Calculated properties

With r2SCAN+rVV10, we obtain for a single W adatom on Mg-substituted Cu(100) (Mg in 1/4 of the top layer) (remark: the adatom is metastable, as it's lower once it enters or rearranges the surface; functionals disagree on its spin; the added element's arrangement is assumed) an energy change when the adatom swaps with a surface atom of -1.853 eV.